When marcasite sodium superoxide is calculated with r²SCAN, the mean on site force constant (Na) is 55 N/m and the mean on site force constant (O) is 259 N/m.
When tetragonal CaZnPF [P4/nmm, No. 129] is calculated with r²SCAN, the mean on site force constant (Ca) is 91 N/m, the mean on site force constant (Zn) is 92 N/m, the mean on site force constant (P) is 126 N/m and the mean on site force constant (F) is 87 N/m.
We ran r²SCAN on tetragonal HfVSi [P4/nmm, No. 129] and found that its mean on site force constant (Hf) is 205 N/m, its mean on site force constant (V) is 210 N/m and its mean on site force constant (Si) is 211 N/m.
When GaSi3C3N [Pm] is calculated with r²SCAN, the mean on site force constant (Ga) is 281 N/m, the mean on site force constant (Si) is 430 N/m, the mean on site force constant (C) is 396 N/m and the mean on site force constant (N) is 352 N/m.
We ran r²SCAN on orthorhombic KCuNpS3 [Cmcm, No. 63] and found that its mean on site force constant (K) is 26 N/m, its mean on site force constant (Cu) is 78 N/m, its mean on site force constant (Np) is 207 N/m and its mean on site force constant (S) is 109 N/m.
When orthorhombic CaV2O4 [C222_1, No. 20] is calculated with r²SCAN+U, the mean on site force constant (Ca) is 160 N/m, the mean on site force constant (V) is 286 N/m and the mean on site force constant (O) is 195 N/m.
We ran r²SCAN+rVV10 on rhombohedral BaCaS2 [R-3m, No. 166] and found that its mean on site force constant (Ba) is 86 N/m, its mean on site force constant (Ca) is 74 N/m and its mean on site force constant (S) is 77 N/m.
We ran r²SCAN on m-MgB12C2 and found that its mean on site force constant (Mg) is 125 N/m, its mean on site force constant (B) is 381 N/m and its mean on site force constant (C) is 441 N/m.
We ran r²SCAN on Zr(PO4)F [C2/c] and found that its mean on site force constant (Zr) is 406 N/m, its mean on site force constant (P) is 1008 N/m, its mean on site force constant (O) is 352 N/m and its mean on site force constant (F) is 119 N/m.
When triclinic Ba2As6O11 [P1, No. 1] is calculated with r²SCAN, the mean on site force constant (Ba) is 80 N/m, the mean on site force constant (As) is 389 N/m and the mean on site force constant (O) is 214 N/m.
We ran r²SCAN on orthorhombic SnB5O7F3 [Cmc2_1, No. 36] and found that its mean on site force constant (Sn) is 84 N/m, its mean on site force constant (B) is 592 N/m, its mean on site force constant (O) is 456 N/m and its mean on site force constant (F) is 195 N/m.
We ran r²SCAN+rVV10 on monoclinic boron sulfide (B2S3) [P2_1/c, No. 14] and found that its mean on site force constant (B) is 323 N/m and its mean on site force constant (S) is 246 N/m.
When rhombohedral GaAlSbAs [R3m, No. 160] is calculated with r²SCAN+rVV10, the mean on site force constant (Ga) is 122 N/m, the mean on site force constant (Al) is 164 N/m, the mean on site force constant (Sb) is 169 N/m and the mean on site force constant (As) is 149 N/m.
We ran r²SCAN on orthorhombic Mn2TiS4 [Imma, No. 74] and found that its mean on site force constant (Mn) is 99 N/m, its mean on site force constant (Ti) is 105 N/m and its mean on site force constant (S) is 115 N/m.
When NiSeO4·H2O [C2/c] is calculated with r²SCAN+U, the mean on site force constant (Ni) is 199 N/m, the mean on site force constant (H) is 242 N/m, the mean on site force constant (Se) is 942 N/m and the mean on site force constant (O) is 331 N/m.
We ran r²SCAN+rVV10 on cubic In4Sb3As [P-43m, No. 215] and found that its mean on site force constant (In) is 114 N/m, its mean on site force constant (Sb) is 135 N/m and its mean on site force constant (As) is 131 N/m.